Simulation summary

Within DFT-PBEsol, the point defect B(N) in MnN [I4/mmm] (1 in 16) is found to have an electronic density of states near the Fermi level (within about 0.4 eV) of 0.558 states/eV per atom, a spin polarization near the Fermi level of -4.53 %, a M_tot per cell of 0.832 μ_B and a highest spin magnetic moment among all atomic sites of 2.793 μ_B.
The point defect N(S) (next to 1 Co and 3 Ni) in FeCoNi₄S₈ [I4̄m2] (1 in 16) was studied in DFT-r2SCAN, where its electronic density of states near the Fermi level (within about 0.4 eV) equals 0.504 states/eV per atom.
Within optPBE-vdW, MgLaNi₂P₂ [P3̄m1] is found to have an electronic density of states near the Fermi level (within about 0.4 eV) of 0.464 states/eV per atom.
A neutral Ge vacancy (site 4 of 4) in Ge3C2 [I-4m2] (50-atom cell) was studied in GFN1-xTB (tight binding), where its electronic density of states near the Fermi level (within about 0.4 eV) equals 0.000 states/eV per atom.
The point defect Ti(Ta) in Ta₂Ir₂Au [P4/mbm] (12.5% Ti) was studied in DFT-r2SCAN, where its electronic density of states near the Fermi level (within about 0.4 eV) equals 0.547 states/eV per atom.
SrFeRhAs2 [I-4m2] was studied in r2SCAN+rVV10, where its electronic density of states near the Fermi level (within about 0.4 eV) equals 0.467 states/eV per atom.
Within TASK, Ta₅Se₈ [C2/m] is found to have an electronic density of states near the Fermi level (within about 0.4 eV) of 0.436 states/eV per atom.
The neutral point defect Si(Mo) in MoSi [P4/nmm] (32-atom cell) was studied in DFT-PBEsol, where its electronic density of states near the Fermi level (within about 0.4 eV) equals 0.362 states/eV per atom.
Within rVV10, VSn₃S₃Se₅ [Pm] is found to have an electronic density of states near the Fermi level (within about 0.4 eV) of 0.356 states/eV per atom, a spin polarization near the Fermi level of 37.74 % and a highest spin magnetic moment among all atomic sites of 0.807 μ_B.
Pt₂In₃ [P3̄m1] was studied in mBEEF, where its electronic density of states near the Fermi level (within about 0.4 eV) equals 0.243 states/eV per atom.
Within HSE12, the neutral point defect Ta(Nb) (site 2 of 2) in Ta₃Nb₂CrC₆ [P3m1] (48-atom cell) is found to have an electronic density of states near the Fermi level (within about 0.4 eV) of 0.227 states/eV per atom, a spin polarization near the Fermi level of -12.51 %, a M_tot per cell of 9.525 μ_B and a highest spin magnetic moment among all atomic sites of 2.551 μ_B.
The neutral point defect Al(Zn) (next to 2 Al and 10 Zn) in Zn₇Al [Fm3̄m] (32-atom cell) was studied in TM, where its electronic density of states near the Fermi level (within about 0.4 eV) equals 0.316 states/eV per atom.
Within GFN1-xTB (tight binding), SnGe₁₃ [P1] is found to have an electronic density of states near the Fermi level (within about 0.4 eV) of 0.071 states/eV per atom.
Within DFT (LDA), Fe3Co4Ni5 [P2/m] is found to have an electronic density of states near the Fermi level (within about 0.4 eV) of 0.979 states/eV per atom, a spin polarization near the Fermi level of -40.77 % and a highest spin magnetic moment among all atomic sites of 2.642 μ_B.
A vanadium-for-Hf substitution in Hf₂TiS₂Se₄ [P3̄m1] (1 in 8) was studied in MS-B86bl, where its electronic density of states near the Fermi level (within about 0.4 eV) equals 0.272 states/eV per atom, its spin polarization near the Fermi level equals 26.34 %, its M_tot per cell equals 1.252 μ_B and its highest spin magnetic moment among all atomic sites equals 1.457 μ_B.
ScTaC₂ [Pmmn] was studied in DFT-r2SCAN, where its electronic density of states near the Fermi level (within about 0.4 eV) equals 0.134 states/eV per atom.
SrYPd₂ [Pm] was studied in DFT-PBEsol (remark: doubtful: it relaxed to a cell whose proportions differ from the given one's by over 8%), where its electronic density of states near the Fermi level (within about 0.4 eV) equals 0.540 states/eV per atom and its formation energy referenced to the Cmcm phases of YPd and SrPd equals 61.66 meV per atom.
The neutral point defect V(Pd) (site 2 of 4) in Ba₂Pd₃As₃ [Immm] (32-atom cell) was studied in DFT-r2SCAN, where its electronic density of states near the Fermi level (within about 0.4 eV) equals 0.313 states/eV per atom.
Zr₂Ni₂Sn [P4₂/mnm] was studied in DFT (LDA), where its electronic density of states near the Fermi level (within about 0.4 eV) equals 0.580 states/eV per atom.
Within HSEsol, the neutral point defect Gaᵢ in LaYNi₄Ga₂ [P6̄m2] (32-atom cell) is found to have an electronic density of states near the Fermi level (within about 0.4 eV) of 0.485 states/eV per atom.
The point defect Cd(Al) (6-fold site) in CaY₂Cu₂Al₇ [R3̄m] (1 in 28) was studied in DFT-HSE06, where its electronic density of states near the Fermi level (within about 0.4 eV) equals 0.315 states/eV per atom.
The neutral point defect V(Zr) in Zr₂TaNbTe₈ [P3̄m1] (36-atom cell) was studied in BEEF-vdW, where its electronic density of states near the Fermi level (within about 0.4 eV) equals 0.569 states/eV per atom.
Within DFT-PBEsol, the neutral point defect V(Sc) (3-fold site) in Sc₄P₃Te [P6₃/mmc] (48-atom cell) is found to have an electronic density of states near the Fermi level (within about 0.4 eV) of 0.245 states/eV per atom.
Within MGGAC, the point defect Ge(Sn) (next to 4 Sn) in ordered Si₀.₅Sn₀.₅ [I4̄m2] (10% Ge) is found to have an electronic density of states near the Fermi level (within about 0.4 eV) of 0.018 states/eV per atom.
Within r2SCAN+SOC, the neutral point defect V(Te) in La₆BiSb₃Te₂ [P1̄] (36-atom cell) is found to have an electronic density of states near the Fermi level (within about 0.4 eV) of 0.450 states/eV per atom.
NiSiP2 [P-4m2] was studied in DFT (LDA), where its electronic density of states near the Fermi level (within about 0.4 eV) equals 0.412 states/eV per atom.
Within HSEsol, C substituting for B in MnB [Cmcm] (8.33% C) is found to have an electronic density of states near the Fermi level (within about 0.4 eV) of 0.260 states/eV per atom, a spin polarization near the Fermi level of -23.02 %, a M_tot per cell of 33.78 μ_B and a highest spin magnetic moment among all atomic sites of 3.078 μ_B.
The point defect Bi(Te) (site 2 of 4) in HfTiSe₂Te₂ [P3m1] (1 in 12) was studied in r2SCAN+D3(BJ)-ATM, where its electronic density of states near the Fermi level (within about 0.4 eV) equals 0.335 states/eV per atom.
The point defect Sc(U) in C15 UAl₂ (1 in 8) was studied in DFT-r2SCAN (remark: doubtful: the cell isn't fully relaxed), where its electronic density of states near the Fermi level (within about 0.4 eV) equals 1.489 states/eV per atom, its spin polarization near the Fermi level equals 61.39 %, its M_tot per cell equals 21.46 μ_B and its highest spin magnetic moment among all atomic sites equals 2.578 μ_B.
FeZn₂Al₆ [P31m] was studied in HSEsol, where its electronic density of states near the Fermi level (within about 0.4 eV) equals 0.298 states/eV per atom.
Sr₃Ag₃Zn₇Ga [P1] (far pair) was studied in DFT-r2SCAN, where its electronic density of states near the Fermi level (within about 0.4 eV) equals 0.415 states/eV per atom.
Within r2SCAN-L, a neutral Sn-on-Yb antisite (11-fold site) in Yb2Sn [P63/mmc] (36-atom cell) is found to have an electronic density of states near the Fermi level (within about 0.4 eV) of 0.186 states/eV per atom.